First-principles data

Ta2Nb3Ti2 (space group R-3m, #166), constrained to the Ta2W3Ti2 lattice by AM05 => theoretical E_gap 0.00 eV
V2Al (space group I4/mmm) by HSEsol => theoretical E_gap 0.00 eV
Pb3HgSe4 (space group P1, #1) by AM05 => theoretical E_gap 0.61 eV
Cu2SrSnSe4 (space group I-42m), at 4 GPa by DFT (PBEsol) => theoretical E_gap 0.00 eV
Ir7Sb (space group Fm-3m, #225) by rSCAN => theoretical E_gap 0.00 eV
Mn2Ge (space group P63/mmc), spins ferromagnetic by HSE12s => theoretical E_gap 0.00 eV
In5P3Sb2 (space group Imm2, #44), (001)-plane biaxial strain: +4.5%, cell clamped out of plane by HSE06 hybrid DFT => theoretical E_gap 0.00 eV
ZnPbTi4N2 (space group P-6m2, #187), (0001) in-plane biaxial strain of -0.8% by HSE06 hybrid DFT => theoretical E_gap 0.00 eV